ordered Hf$_{0.5}$Zr$_{0.5}$O$_{2}$ [Pc, No. 7], Al dopant on a Hf site complexed with H at an interstitial site, polar orthorhombic phase, Hf and Zr in alternate (001) planes, charge -2, C1 symmetry; PBEsol at r2SCAN's lattice; H-Zr bond distance at the defect in the 96-site cell with one k-point 1.982 Å
near-interfacial V_O defect containing 2 added H atoms, a-HfO$_{2}$ on a-InGa$_{3}$Zn$_{2}$O$_{8}$, 1.4 Å into the amorphous InGa3Zn2O8 from interface 1; HISS (remark: one site in one model; the glass itself may hold the carrier; the passivant doesn't stay bonded at the defect; includes a wider rearrangement of the stack; the same calculation in HSE06 missed its lab check); (+4/+2) charge transition level above the VBM of amorphous InGa$_{3}$Zn$_{2}$O$_{8}$ 3.64 eV
amorphous Si$_{40}$O$_{40}$N$_{18}$C$_{10}$H$_{14}$ cell representing SiOCN with 11 at.% H, one H2O molecule; transition-state theory on r2SCAN+rVV10 (remark: not checked against measurements; the glass is a bond-switching model; may hold only below about 10^1 Pa; for the intact gas, which may also react with the glass; uncertain by an order of magnitude or more; a real film may be far more permeable; in some cells the top is approximate, as no saddle converged); base-10 logarithm of the dilute-gas permeability P in mol/(m s Pa) at 25 °C, median across 5 cells -16.8
cleavage of the Si(OH)$_{2}$–Cl bond in gas-phase SiCl(OH)$_{2}$; ωB97M-V//ωB97X-D3(BJ) (remark: not checked against measurements); bond dissociation energy D_0 2.58 eV
4-layer WS$_{2}$ slab in the AbA-BcB-CaC-AcA configuration, sites lettered from the bottom, anions in capitals; rev-vdW-DF2 with spin-orbit coupling (remark: not checked against measurements); fraction of the CBM state localized on layer 1 from the bottom 36 %; fraction of the CBM state localized on layer 2 from the bottom 41 %; fraction of the CBM state localized on layer 3 from the bottom 20 %; fraction of the CBM state localized on layer 4 from the bottom 3 %
an isolated pair of neutral V and Lu atoms, lowest electronic state found, classical scattering by the repulsive part of the potential, by centre-of-mass energy; scalar-relativistic MP2 (remark: not checked against measurements; less sure, as one determinant describes the pair poorly; far from CCSD(T), as second order isn't enough); transport cross section at 100 eV 3.81 Å²; transport cross section at 300 eV 2.49 Å²; transport cross section at 1000 eV 1.45 Å²; transport cross section at 3000 eV 0.783 Å²
gas-phase reaction Ba(OMe)2 → Ba(OMe) + OMe; r2SCAN-D4//PBE0-D3(BJ) (remark: not checked against measurements); bond dissociation enthalpy, ΔH_298 367.4 kJ/mol
GaAs [F-43m], antiphase boundary on (110), after sliding sideways from the ideal structure, with 10×10²⁰ free electrons per cm³; r²SCAN; excess volume per unit fault area, ΔV/A 0.077 Å
a-Ga-Zn-O (cation ratio Ga:Zn = 2:1), Ga atom (neighbours O at 1.79, 1.84 and 1.90 Å; H at 1.64 Å; nearest metal Ga at 3.00 Å; 1.64 Å from the defect) at an O vacancy holding one H (charge +1; as H on metal; the missing O was bonded to 3 Ga; nearest metals Ga at 1.8 Å, Ga at 2.0 Å, Ga at 2.3 Å, Ga at 3.3 Å and Zn at 3.4 Å); r2SCAN ΔSCF (remark: not checked against measurements; a learned potential made the glass; without the cell's charged background, about 0.2 eV higher per unit of positive charge); gallium 2p core-level binding energy minus its mean value in the film without defects 0.46 eV
gas-phase reaction Sn(NEtMe)2 → SnH(NEtMe) + MeN=CHMe; transition-state theory on ωB97M-V//PBE0-D3(BJ) (remark: not checked against measurements); log10 of the high-pressure-limit rate constant in s⁻¹ at 200 °C -1.3; log10 of the high-pressure-limit rate constant in s⁻¹ at 300 °C 1.4; log10 of the high-pressure-limit rate constant in s⁻¹ at 400 °C 3.2
bixbyite In$_{2}$O$_{3}$, Si dopant on an In site, on the 8a site with 6 O neighbours at a mean 2.18 Å; r²SCAN; Si–O nearest-neighbour bond length for charge +1 1.86 Å; distance of the Si atom from the lattice site, charge +1 0.00 Å
amorphous InGaZnO_x (In/Ga/Zn molar ratio 1/3/2), In atom (bonded to 6 O at 2.08 to 2.28 Å), defect-free, quenched sample 4; r²SCAN (remark: such values missed their lab check, which had only other elements; a learned potential made the glass); quadrupole coupling constant C_Q of ¹¹⁵In -221 MHz; quadrupolar asymmetry 0.61
boron-doped wurtzite GaN (4.17% of cation sites), (0001) film at -3% biaxial strain, one quasi-random Ga46B2N48 cell, lowest unconstrained path found for polarization reversal in 48 formula units; r2SCAN+rVV10; saddle-point volume per cation site 21.60 Å³; (c/a)_TS 1.748; calculated energy gap (at the transition state) 2.6 eV
amorphous InGaZnO_x (In/Ga/Zn molar ratio 5/1/6), O atom (neighbours Zn at 1.92 Å (which has 4 O), In at 2.05 Å (6 O), Zn at 2.11 Å (4 O), In at 2.22 Å (6 O); 2.54 Å from the defect) at interstitial H (charge 0; as H on metal; nearest metals Zn at 1.7 Å, In at 2.3 Å, In at 2.5 Å, In at 3.1 Å and Zn at 3.2 Å); HSE06 on r2SCAN geometries (remark: a learned potential made the glass; the structure isn't a minimum in HSE06; this form is never the stable one in HSE06); one-third of the trace of the ¹⁷O hyperfine tensor -18.9 MHz; principal value of A(¹⁷O) with the smallest magnitude -0.8 MHz; ¹⁷O hyperfine principal value (intermediate in magnitude) -1.2 MHz; oxygen-17 principal hyperfine parameter A of largest magnitude -54.7 MHz
the gas-phase reaction CoCp(CO)2 + SiH(NH2)3 → CoH(CO)2 + Si(NH2)3(cyclo[CHCHCHCHCH]), second reactant: a molecular model of a hydride on nitride; surface modeled: silicon nitride; transition-state theory with Eckart tunneling on r2SCAN-D4//ωB97X-D3(BJ) (remark: not checked against measurements; another of the model's groups binds in the highest saddle, which may lie too low; needs a change of spin, so may be far slower); triplet-channel log₁₀[k$_{∞}$(100 °C)/(cm³ molecule⁻¹ s⁻¹)] -39.7; triplet-channel log₁₀[k$_{∞}$(200 °C)/(cm³ molecule⁻¹ s⁻¹)] -33.1; triplet-channel log₁₀[k$_{∞}$(300 °C)/(cm³ molecule⁻¹ s⁻¹)] -29.7; triplet-channel log₁₀[k$_{∞}$(400 °C)/(cm³ molecule⁻¹ s⁻¹)] -27.5
Ca + Nb system (two neutral atoms in free space), lowest electronic state found, spin-unrestricted; scalar-relativistic r2SCAN; net number of unpaired electrons at 0.6 Å 1; net number of unpaired electrons at 0.7 Å 1; net number of unpaired electrons at 0.8 Å 1; net number of unpaired electrons at 0.9 Å 1; net number of unpaired electrons at 1 Å 3; net number of unpaired electrons at 1.1 Å 3
reaction 1/2 [NiCl2]2(g) + 5/4 Si2H6(g) → NiSi2(s) + 1/2 SiCl4(g) + 15/4 H2(g); r2SCAN+rVV10//rev-vdW-DF2 (remark: this method missed its lab check, putting depositions too far uphill); E$_{elec}$(products) − E$_{elec}$(reactants) -3.77 eV; free energy change of the reaction at 200 °C, 1 bar of each gas -4.79 eV; free energy change of the reaction at 300 °C, 1 bar of each gas -4.97 eV; free energy change of the reaction at 400 °C, 1 bar of each gas -5.17 eV
gas-phase dissociative ionization e⁻ + WO2H(OiPr) → W(O)H(OiPr) + O⁺ + 2 e⁻; r2SCAN-D4//ωB97X-D3(BJ) (remark: not checked against measurements); minimum energy thermochemically required for the reaction at 0 K 21.33 eV
aqueous cleavage of the Si-O bond of Si(CH3)3-OSiH3 (a cluster model of a low-k organosilicate) by water (helped by H2PO4⁻), 3 further explicit waters, etchant at 1 mol/L, direct path with no adduct; r2SCAN-D4/SMD//B3LYP-D4 (remark: this method missed its lab check); G(reactant complex) − G(separated reactants) at 25 °C 19.1 kJ/mol; ΔG‡ relative to separated reactants (Si-O forming, Si-O breaking, 4 H transfers, 25 °C) 130.9 kJ/mol; free energy of the product complex with respect to the isolated reactants at 25 °C 25.1 kJ/mol
NiSi [Pnma, No. 62], isolated 0.84 nm thick (001) slab, 12 atomic layers, both faces Si-terminated and cut 0.59 Å above the next Ni layer, with 5.9 N atoms/nm² adsorbed in an ordered layer on the top face, 300 K, current along [100]; PBEsol on rescaled r2SCAN geometries (remark: not checked against measurements); ballistic conductance per unit width 4.74 G₀/nm; conductance per unit cross-section in the ballistic limit 0.440 ×10¹⁵ S/m²; per-area ballistic conductance ratio (G/A)/(G/A)_bulk 0.673; CRTA conductivity divided by the bulk value at identical τ 0.317
Pd3Ga7 [Im-3m], r2SCAN structure; r²SCAN; specific Sharvin conductance, (001) plane 0.449 ×10¹⁵ S/m²; specific Sharvin conductance, (110) plane 0.414 ×10¹⁵ S/m²; specific Sharvin conductance, (111) plane 0.425 ×10¹⁵ S/m²
Cl substituting for Si at the metastable form of the coincidence interface of tetragonal MoSi2(110) with O-terminated α-quartz SiO2(0001), substituting on the most open Si site, one solute atom per 1.59 nm², matched at 9:7 surface cells, rotated by 19°, SiO2 strained by 4.4% and 4%; r²SCAN (remark: not checked against measurements; an idealized interface, with no sites tried inside the SiO2; the partner has distorted; the clean interface may be only metastable; the host has moments that may be an artifact; the solute relaxes over 1 Å off that site); segregation energy from substitutional solution in the MoSi$_{2}$ bulk (negative when the solute is bound) -4.09 eV
gas-phase reaction [Re(CO)5]2 → 2 Re(CO)5; a collision-limit estimate on ωB97M(2)//PBE0-D3(BJ) (remark: not checked against measurements; the dimer is a loose pair); log10 k$_{∞}$ (s⁻¹), upper bound, 200 °C -9.9; log10 k$_{∞}$ (s⁻¹), upper bound, 300 °C -4.5; log10 k$_{∞}$ (s⁻¹), upper bound, 400 °C -0.7
amorphous HfO$_{2}$ with 6.7 OH groups/nm², O atom (bonded to C, and to Hf of the surface; accepting an H bond from O) of intact adsorbed acetylacetone (enol), coverage 0.84 per nm²; r2SCAN ΔSCF on r2SCAN+rVV10 geometries (remark: its lab check passed, but had no case like this; one small patch, and a learned potential made the glass); O 1s core ionization energy (relative to the vacuum level of the surface with no adsorbate, calibrated using one experimental peak) 536.91 eV; O 1s BE shift from the substrate signal 2.57 eV; initial-state term of ΔE$_{B}$(O 1s) relative to the substrate line 1.86 eV; O 1s XPS shift due to final-state effects, measured from the substrate's own peak 0.71 eV
bare rutile SnO2(110), reaction SiMe3(NMe2) → SiMe3* + NMe2* (dissociative adsorption), 1.29 nm² cell; r2SCAN+rVV10 (remark: charge probably enters the slab's conduction band, so it's sensitive to the k-mesh and method; sensitive to the slab's thickness; the path was followed in a higher electronic state); r(Si-O), bond formed, in the product geometry 1.69 Å; r(N-Sn), bond formed, in the product geometry 2.26 Å
AlN, Cr at an interstitial site; HSE06 (remark: a lower state may be missing; this method missed its lab check on levels); zero-phonon energy for hole capture at a centre of charge +1 2.88 eV; Franck–Condon relaxation energy on hole trapping by the +1 charge state 0.68 eV; average phonon energy for hole capture in charge state +1 91 meV; lower bound on the Huang–Rhys factor S for hole capture in charge state +1 7.4; classical activation energy for non-radiative capture of a hole by the defect with charge +1 1.79 eV; photoluminescence peak energy for radiative recombination of a valence-band hole with the defect in charge state +1 2.20 eV
gas-phase EI fragmentation SF$_{5}$ + e⁻ → [SF$_{4}$]⁺ + F + 2e⁻; r2SCAN-D4//ωB97X-D3(BJ) (remark: not checked against measurements); minimum energy thermochemically required for the reaction at 0 K 13.45 eV
Q³ α-cristobalite SiO$_{2}$(101) surface (4.9 SiOH nm⁻²), band of the bend of OH bonded to Si (mixed with the motion of the slab's own bonds; Si-O stretch of OH bonded to Si; the higher in wavenumber of 2 such; 3 modes per cell) at the reacting site before the step O-H* + HfCl4 → O-HfCl3* + HCl, 1.6 nm² cell; rev-vdW-DF2 (remark: not checked against measurements); I$_{IR}$ per cell (E ⊥ surface) 26 km/mol
β-Si$_{3}$N$_{4}$ [P6$_{3}$/m, No. 176], Au at an interstitial site, charge +1, atom: N with 3 Si at 1.77 to 1.78 Å and 1 Au at 2.37 Å, 2.4 Å from the defect; r²SCAN; ground-state q$_{Bader}$(N) -2.20 e; Δq$_{Bader}$(N) relative to the pristine bulk 0.11 e
5-atom Pt cluster on TiN(111) terminated by a complete O layer at the positions of the next N layer, lowest form found, unreacted with the surface; GGA-PBEsol (remark: the same calculation in r2SCAN+rVV10 missed its lab check; rests on an intact structure that is metastable against reacting with the surface; the program warned about an electronic state; a cluster changed between flat and heaped in this method; an idealized termination; the flat form isn't level); mean adsorption energy per atom relative to free atoms (positive = exothermic) 4.01 eV
aqueous cleavage of the Si-O bond of Si(CH=CH2)(OH)2-OSiH3 (a cluster model of a low-k film or a silane's monolayer) by HF with H3O⁺, 3 further explicit waters, etchant at 1 mol/L, its parts already together, associative path; ωB97M-V/SMD//B3LYP-D4 (remark: this method missed its lab check); activation free energy at 25 °C (largest rise from the reactants or any earlier minimum) 61.4 kJ/mol; log10 of the pseudo-first-order Eyring rate constant per bond in s⁻¹ at 25 °C and 1 mol/L preassociated etchant 2.0
monoclinic ZrO$_{2}$, Pb dopant on a Zr site, in its lowest form at each charge; HSE06 (remark: it may have changed its form; not checked against measurements); defect level E(0/-2) − E$_{v}$, (001) biaxial strain of -2% 3.413 eV